DFT results

NaCdAcBr6 in P-31c, no. 163 was studied in r2SCAN+rVV10, where its electrons per atom (filled shells, Cd 4d) equals 10, its band centre from the valence band top (filled shells, Cd 4d) equals -6.91 eV, its electrons per atom (filled shells, Ac 6d) equals 1.6, its electrons per atom (filled shells, Ac 5f) equals 0.4, its band centre from the valence band top (filled shells, Ac 5f) equals -0.95 eV and its electrons per atom (filled shells, Br 4p) equals 5.5.
Within r²SCAN, La11Fe4Ge6 in C2/m, no. 12 is found to have an electrons per atom (filled shells, Ge 4s) of 1.4, a band centre from the Fermi level (filled shells, Ge 4s) of -7.90 eV, an electrons per atom (filled shells, Ge 4p) of 3.1 and a band centre from the Fermi level (filled shells, Ge 4p) of -1.65 eV.
GdCuPb in P63mc, no. 186 was studied in r²SCAN, where its electrons per atom (filled shells, Gd 5d) equals 2.2, its band centre from the Fermi level (filled shells, Gd 5d) equals -2.45 eV, its electrons per atom (filled shells, Gd 4f) equals 7.0, its band centre from the Fermi level (filled shells, Gd 4f) equals -5.83 eV, its electrons per atom (filled shells, Cu 3d) equals 9.7 and its band centre from the Fermi level (filled shells, Cu 3d) equals -3.25 eV.
Sc2NiGe in P21/m, no. 11 was studied in r²SCAN, where its electrons per atom (filled shells, Ge 4p) equals 3.5 and its band centre from the Fermi level (filled shells, Ge 4p) equals -2.72 eV.
Within r2SCAN+rVV10, C20H18N2O6 in P-1, no. 2 is found to have an electrons per atom (filled shells, C 2p) of 2.5, a band centre from the valence band top (filled shells, C 2p) of -6.38 eV, an electrons per atom (filled shells, H 1s) of 0.7, a band centre from the valence band top (filled shells, H 1s) of -6.54 eV, an electrons per atom (filled shells, O 2p) of 4.2 and a band centre from the valence band top (filled shells, O 2p) of -5.61 eV.
Within r²SCAN, Ti4SnBiN2 in P-6m2, no. 187 is found to have an electrons per atom (filled shells, Ti 3d) of 2.8, a band centre from the Fermi level (filled shells, Ti 3d) of -2.45 eV, an electrons per atom (filled shells, Sn 5s) of 1.5, a band centre from the Fermi level (filled shells, Sn 5s) of -7.73 eV, an electrons per atom (filled shells, Sn 5p) of 2.9 and a band centre from the Fermi level (filled shells, Sn 5p) of -3.38 eV.
Bi3SbTe6 in P21/m, no. 11 was studied in r2SCAN+rVV10, where its electrons per atom (filled shells, Bi 6s) equals 2.0, its band centre from the valence band top (filled shells, Bi 6s) equals -10.67 eV, its electrons per atom (filled shells, Bi 6p) equals 2.6, its electrons per atom (filled shells, Sb 5s) equals 1.9, its band centre from the valence band top (filled shells, Sb 5s) equals -8.88 eV and its electrons per atom (filled shells, Sb 5p) equals 2.8.
HfPd3Pt4 in Immm, no. 71 was studied in r²SCAN, where its electrons per atom (filled shells, Hf 5d) equals 2.8, its band centre from the Fermi level (filled shells, Hf 5d) equals -3.51 eV, its electrons per atom (filled shells, Pd 4d) equals 9.2, its band centre from the Fermi level (filled shells, Pd 4d) equals -3.19 eV, its electrons per atom (filled shells, Pt 5d) equals 9.0 and its band centre from the Fermi level (filled shells, Pt 5d) equals -3.11 eV.
V3CSe3 in P21/m, no. 11 was studied in r²SCAN, where its electrons per atom (filled shells, V 3d) equals 3.8, its band centre from the Fermi level (filled shells, V 3d) equals -2.60 eV, its electrons per atom (filled shells, C 2p) equals 3.4, its band centre from the Fermi level (filled shells, C 2p) equals -4.33 eV, its electrons per atom (filled shells, Se 4p) equals 4.5 and its band centre from the Fermi level (filled shells, Se 4p) equals -3.48 eV.
Within r²SCAN, Pd6AuIn2 in C2/m is found to have an electrons per atom (filled shells, In 5p) of 2.0 and a band centre from the Fermi level (filled shells, In 5p) of -3.69 eV.
Zr4NiZn in I422, no. 97 was studied in r²SCAN, where its electrons per atom (filled shells, Zr 4d) equals 3.2, its band centre from the Fermi level (filled shells, Zr 4d) equals -1.37 eV, its electrons per atom (filled shells, Ni 3d) equals 8.8, its band centre from the Fermi level (filled shells, Ni 3d) equals -2.18 eV, its electrons per atom (filled shells, Zn 3d) equals 9.9 and its band centre from the Fermi level (filled shells, Zn 3d) equals -7.35 eV.
Within r²SCAN, ZrCr2CP in Cmcm, no. 63 is found to have an electrons per atom (filled shells, Zr 4d) of 2.9, an electrons per atom (filled shells, Cr 3d) of 5.3, a band centre from the Fermi level (filled shells, Cr 3d) of -2.62 eV, an electrons per atom (filled shells, C 2p) of 3.3, a band centre from the Fermi level (filled shells, C 2p) of -4.03 eV and an electrons per atom (filled shells, P 3p) of 3.6.